Simulation summary

## unfunctionalized TiC(100), ordered monolayer of the amine C12H27N (R-NH2 → RNH2*, R = dodecyl), molecular coverage 3.57 nm⁻², 1 per periodic cell
rev-vdW-DF2 results
number of gauche bonds in the tails: 0 per cell
mean number of bonds to the surface: 1 per molecule
bond length from the molecule's N to the surface's Ti: 2.34 Å

## As2Se3 in non-crystalline form, reaction As-As + HCl → As-Cl + H-As of one molecule with one As-As bond, at one 2.5 Å bond picked as typical, with the attacked As bonded to 2 Se and 1 As, and the leaving As to 2 Se and 1 As at angles of 89° and 101° to the bond, in the product
r²SCAN+rVV10 results
remark: a learned potential made the glass
distance from the attacked As to the leaving As: 4.64 Å
distance from the attacked As to the molecule's Cl: 2.20 Å
distance from the molecule's Cl to the transferred H: 2.60 Å
distance from the leaving As to the transferred H: 1.54 Å

## hydroxylated α-cristobalite SiO2(101) (single silanols, 4.9 OH/nm²), reaction O-H* + Al(NMe2)3 → O-Al(NMe2)2* + HNMe2 (first ligand exchange), cell area 1.63 nm²
r²SCAN+rVV10 results
remark: this method missed its lab check on barriers; no saddle was found; the barrier from the intact adsorbed state is unknown; the path ends above the lowest product, and the step's own rise may be far lower
overall barrier (largest rise from any state to a later one, desorption included): 1.90 eV

## an extra C atom in amorphous Ti35Si22N43, mean over cells, no tunneling
RPBE + harmonic transition-state theory on rescaled r²SCAN geometries and vibrations results
remark: not checked against measurements; a most stable site has a host atom moved to another place, and a lower one may have been missed; a site's energy may be too low, if the glass itself settled; a cell of the glass isn't fully settled; the settled glass's own saddles weren't calculated, which makes the barrier unsure; for H in metallic glasses such barriers are mostly above the measured ones; a learned potential made the glass; may be off by several orders of magnitude
log10 of the diffusivity in m²/s (25 °C): -48.0
log10 of the diffusivity in m²/s (100 °C): -39.7
log10 of the diffusivity in m²/s (400 °C): -24.9

## theta-Al2O3 (C2/m), vacancy of O next to interstitial H, charge +1, at a 3-fold site of O, Cs symmetry, local vibrational mode: the only one, mainly a stretch of Al-H
r²SCAN results
remark: the H fills the vacancy
harmonic wavenumber: 1542 cm-1
harmonic wavenumber (D in place of the defect's H): 1109 cm-1

## Pt_6/θ-TaN(0001) with 1 ML NH occupying the next N sites, prior to any reaction with the substrate
GGA-PBEsol results
remark: the same calculation in r2SCAN+rVV10 missed its lab check; a lower flat form between the capping groups may have been missed; a larger cell may hold a lower, longer shape; rests on an intact structure that is metastable against reacting with the surface; an idealized termination
energy of the heaped or upright form less the flat-lying form: -0.82 eV

## ordered AlSb0.5As0.5 (P-4m2, no. 115), H_As, ordered alloy, elemental reference states for all atomic chemical potentials
HSE results
remark: not checked against measurements
formation energy with Fermi level in mid gap: 3.40 eV
most stable charge with Fermi level in mid gap: 0.00 e
formation energy with Fermi level at valence band top (charge 0): 3.40 eV
formation energy with Fermi level at valence band top (charge -2): 5.98 eV

## HCO on the (111) surface of rhodium precovered with 3.0 PF3 species per nm², supercell area of 1.01 nm²
r²SCAN+rVV10//rev-vdW-DF2 results
remark: the same calculation in rev-vdW-DF2 missed its lab check on clean surfaces; the slab's lower magnetic state isn't used
formation energy (against CH4(g), H2O(g) and H2(g)): 1.26 eV

## amorphous gallium zinc oxide with an atomic Ga:Zn ratio of 1:1, O atom (neighbours Zn at 1.91 Å (which has 4 O), Zn at 1.95 Å (3 O), Zn at 2.04 Å (4 O), Zn at 2.07 Å (4 O); 2.75 Å from the defect) at an O vacancy with one H 2.2 Å away (charge -1; as H on metal; the missing O was bonded to 2 Ga and 2 Zn; the metals nearest to the vacant site are Ga at 1.4 Å, Ga at 1.6 Å, Zn at 2.1 Å, Zn at 2.6 Å and Zn at 2.7 Å)
LAK on r²SCAN geometries results
remark: such values missed their lab check; a learned potential made the glass; metals trap two of the electrons
quadrupole coupling C_Q of ¹⁷O: 2.20 MHz
field-gradient asymmetry η: 0.79

## aqueous cleavage of the Si-O bond of Si(OSi(OH)3)2F-OSi(OH)3 (a cluster model of SiO2) by OH⁻, 1 M etchant, 3 more waters treated explicitly, associative channel
ωB97M-V/SMD//B3LYP-D4 results
remark: this method missed its lab check
electronic energy of the first intermediate relative to the separated reactants (adduct): -87.9 kJ/mol
electronic energy of the second transition state relative to the separated reactants (H transfer): -83.5 kJ/mol
electronic energy of the second intermediate relative to the separated reactants (adduct): -129.0 kJ/mol
electronic energy of the third transition state relative to the separated reactants (Si-O breaks): -104.2 kJ/mol

## W (wolfram) (Pm-3n, no. 223), Ga_W, energetically preferred site among the inequivalent ones
r²SCAN results
remark: not checked against measurements
solution energy (against bulk Ga): 0.56 eV

## reaction SiH* → H* + Si* on Si-terminated Mo3Si(110) precovered with 4.4 Cl per nm², supercell area of 1.35 nm²
r²SCAN+rVV10//rev-vdW-DF2 results
remark: not checked against measurements
reaction energy (each species adsorbed separately): 0.31 eV

## gaseous FeS2, name: iron disulfide
G0W0@ωB97X-D3(BJ)//ωB97X-D3(BJ) results
remark: not checked against measurements; a ground state's spin is unsure; spin-contaminated
binding energy of occupied level 1 (counted from the highest, with levels of like energy grouped): 9.7 eV
binding energy of occupied level 2 (counted from the highest, with levels of like energy grouped): 9.8 eV
binding energy of occupied level 3 (counted from the highest, with levels of like energy grouped): 10.3 eV
binding energy of occupied level 4 (counted from the highest, with levels of like energy grouped): 10.5 eV
binding energy of occupied level 5 (counted from the highest, with levels of like energy grouped): 10.9 eV
binding energy of occupied level 6 (counted from the highest, with levels of like energy grouped): 11.1 eV

## normal spinel magnesium aluminium oxide, Ni_i
HSE results
remark: a lower state may be missing; this method missed its lab check on levels
emission width at 300 K (hole capture at charge +1): 0.88 eV

## unfunctionalized NiAl(110), ordered monolayer of the carboxylic acid C7H6O2 (R-COOH → RCOO* + ½ H2, R = phenyl)
optB88-vdW on rev-vdW-DF2 geometries results
remark: not checked against measurements; a small difference, which magnifies errors
reaction energy per added molecule (on going from 3.46 to 4.33 per nm², negative if favourable): -2.6 eV

## hexagonal gallium mononitride, Be_Ga–As_N pair, charge state +1
r²SCAN results
remark: such values missed their lab check, which had only other elements
initial-state Ga 2p binding-energy shift from the perfect crystal (one atom 3.7 Å from the defect's centre, the lower in value of 2 sorts there): 0.28 eV
initial-state Ga 2p binding-energy shift from the perfect crystal (one atom 3.7 Å from the defect's centre, the higher in value of 2 sorts there): 1.16 eV

## (0001) surface of β-Si3N4 covered with NH2 (6.0 nm⁻²) and NH (6.0 nm⁻²), reaction Si-N-H* + Ti(NMe2)4 → Si-N-Ti(NMe2)3* + HNMe2 (next cycle's ligand exchange; following N-H* + SiCl4 → N-SiCl3* + HCl and then N-SiCl3* + NH3 → N-SiCl2(NH2)* + HCl and then N-SiCl2(NH2)* + NH3 → N-SiCl(NH2)2* + HCl and then N-SiCl(NH2)2* + NH3 → N-Si(NH2)3* + HCl; the grafted Si is bonded to one NH of the surface), cell area 1.50 nm²
HSE06-D3(BJ)//r²SCAN+rVV10 results
lowest unoccupied level of the slab (after the step, with any gaseous product gone, relative to vacuum): -0.89 eV

## diamond cubic elemental silicon (Fd-3m, no. 227), Cr_i–Ga_Si pair, charge 0, spin 5/2, about C3v symmetry, nucleus: Si with 3 Si at 2.34 to 2.39 Å, 1 Ga at 2.47 Å and 1 Cr at 2.74 Å, 2.74 Å from the atom with the most spin, mean of 3 alike
PBEsol on HSE06 geometries results
net spin on the atom (in its Voronoi cell): 0.077 electrons

## Sc in place of one Ir atom in the top plane of the stepped Ir(211) surface
rev-vdW-DF2 results
remark: this method missed its lab check on pure metals; run without spin, though it may be magnetic
substitution energy (Sc taken from solid Sc, Ir returned to solid Ir): -3.24 eV
segregation energy (from the like site 4.6 Å deep, negative if this site is favored): -1.25 eV

## an O vacancy with added H near the interface of amorphous ZrO2 on amorphous Al2O3, 1.8 Å into the amorphous ZrO2 from interface 1
HISS results
remark: one site in one model; a lower structure may be missing; the passivant doesn't stay bonded at the defect; its depth differs with its charge; not checked against measurements
binding energy (positive if bound) relative to a free H atom (charge +2 before and after): 0.42 eV
binding energy (positive if bound) relative to a free H atom (Fermi level at the VBM of amorphous ZrO2): 5.24 eV
binding energy (positive if bound) relative to a free H atom (Fermi level at mid-gap of amorphous ZrO2): 2.31 eV

## one nitrogen atom introduced into the amorphous Ta75Si25 structure, in a single cell, at the maximum saddle of the easiest endless path, nearby Si 1.82, Ta 2.12, Ta 2.14, Ta 2.36, Ta 2.44, Ta 2.65 Å, excluding zero-point vibrations
RPBE on rescaled r²SCAN geometries results
remark: not checked against measurements; for H in metallic glasses such barriers are mostly above the measured ones; a learned potential made the glass
activation energy of permeation (per atom, from N2 gas): -0.01 eV

## HfSiO4 in non-crystalline form, reaction Si-O + CH3OH → Si-OCH3 + H-O of one molecule with one Si-O bond, one scissile bond (1.6 Å, chosen for a low TS), attacked Si center bound to 4 O, leaving-group O to 1 Si and 1 Hf at 151° to the scissile bond
PBE0-D3(BJ) on r²SCAN+rVV10 geometries results
remark: barely checked against measurements; a learned potential made the glass; other bonds change too; probably about 0.2 eV too low, to judge by coupled cluster on molecules; the search is unsure in glasses with a metal; includes the molecule's move from another atom, where it may react more easily; the attacked bond doesn't fully break
activation barrier (from the molecule's lowest state beside the bond): 1.41 eV

## the gas-phase oxidative addition Ir(acac) + CH4 → IrH(acac)(CH3), acac: acetylacetonate
PW6B95-D3(BJ)//ωB97X-D3(BJ) results
remark: the same calculation in ωB97M-V missed its lab check on transition metals' reaction enthalpies
reaction enthalpy at 298 K: -130.6 kJ/mol

## monolayer AlInS3 in the α-In2Se3 structure with atomic sequence S–Al–S–In–S from bottom to top, centred-middle-anion AbCaB stacking, both metals sixfold, relaxed cell, referenced to the polar form with its fourfold metal below
DFT-LDA results
remark: not checked against measurements
energy relative to the polar form: 56.41 meV per 5-atom cell

## GaAs (gallium monoarsenide) (F-43m, no. 216), substitutional P on the As site at the As core of a Lomer dislocation, Burgers vector 1/2⟨110⟩, line along ⟨110⟩, glide plane (001), core structure: 5/7 ring, one defect per 16.0 Å of line
r²SCAN results
remark: this method missed its lab check in Si; the clean dislocation would itself be charged; the crystal between the cell's cores is strongly sheared
binding energy to the dislocation (positive if they attract, charge 0): 0.30 eV

## ZrSiO4 (I41/amd), La on Zr's site, charge 0, spin 1/2, about C1 symmetry, nucleus: Si with 4 O at 1.61 to 1.66 Å, 2.86 Å from the atom with the most spin
DD-PBE0 on HSE06 geometries results
remark: the defect's images may have set the spin's place; the isotropic part lacks core polarization
isotropic ²⁹Si hyperfine coupling a: 12.8 MHz
axial ²⁹Si hyperfine coupling b (A∥ = a + 2b): -0.55 MHz

## transition state of the gas-phase silylation Cu(dmap)2 + Si2H6 → Cu(SiH3)(dmap) + SiH3OCH(CH2N(CH3)2)(CH3), doublet path; dmap: 1-dimethylamino-2-propoxide
ωB97X-D3(BJ) results
Cu-O distance (breaking bond): 1.98 Å
Cu-O Mayer bond order (breaking bond): 0.71
Si-Si distance (breaking bond): 2.53 Å
Si-Si Mayer bond order (breaking bond): 0.69
Cu-Si distance (forming bond): 2.52 Å
Cu-Si Mayer bond order (forming bond): 0.41

## substitutional Mn on the Al sublattice at the Σ3 (112)[1-10] symmetric tilt boundary in L12 Al3Sc, 0.61 solute atoms/nm²
r²SCAN results
remark: not checked against measurements; the functionals disagree on the sign
segregation energy from the same sort of site in bulk Al3Sc (negative if bound) (most stable site): -0.14 eV

## Co(CO)4 adsorbed on the Si-terminated CoSi2(111) surface pre-covered by 5.4 I nm⁻², supercell area of 1.12 nm²
rev-vdW-DF2 results
net Bader charge on the adsorbate: -1.03 e
work function change on adsorption: 0.20 eV
highest harmonic wavenumber of the adsorbate: 2024 cm-1

## elementary step CH3C(CH)CH3* → CH3CCH3* + CH* over Mo/Si-terminated MoSi2(110) (tetragonal phase)
r²SCAN+rVV10//rev-vdW-DF2 results
remark: not checked against measurements
reaction energy (each species adsorbed separately): -0.69 eV

## CN adsorbed on Al/Ru-terminated RuAl(110)
RPBE//rev-vdW-DF2 results
remark: the same calculation in rev-vdW-DF2 missed its lab check
formation energy (against CH4(g), NH3(g) and H2(g)): 2.37 eV

## transition state of the gas-phase ligand exchange Ir(acac)3 + AlH3 → IrH(acac)2 + AlH2(acac), singlet path; acac: acetylacetonate
ωB97X-D3(BJ) results
Al-O distance (forming bond): 2.39 Å
Al-O Mayer bond order (forming bond): 0.16